Simulation summary

With Boltzmann equation in the hybrid HSE06, with Hg's mass set to 107.9, we obtain for GaHg2CuS4 (I-4) (temperature: 300, mass of: Hg, mass: 107.9) a κC/(κP + κC) at room temperature (phonon BTE, HSE06, mass substitution on one element) of 5.67 %, a Γ_4ph/Γ_total of heat-carrying modes (300 K, BTE, HSE06, modified mass for one element) of 27.5 %, a MFP above which phonons carry half of the heat at room temperature (HSE06 Boltzmann transport, mass of one element altered) of 104.2 nm, a κL along a at room temperature (HSE06 BTE, one element's mass changed) of 2.14 W m-1 K-1, a HSE06 phonon thermal conductivity in the b direction at room temperature from Boltzmann transport theory with one element's mass artificially altered of 2.14 W m-1 K-1 and a c-axis κL at room temperature (HSE06, phonon BTE, one element's mass modified) of 1.99 W m-1 K-1.